Calculated properties

Formula & Symmetry & System & Functional & Paramagnetic Curie temperature θ$_p$ by energy-mapping analysis with HSE06 [K] \\
\hline
monoclinic Sr2CuO6H6 & No. 14 & transition: Néel & HSE06 fit to orders & 0.0 \\
MgFeCrO$_4$ & Imma, no. 74 & transition: Curie & HSE06 fit to orders & -122 \\
SrV2O5 & Pmmn & transition: Néel & HSE06 fit to orders & -48 \\
Sc$_7$V$_9$O$_{24}$ & P1, no. 1 & transition: Curie & HSE06 fit to orders & 6 \\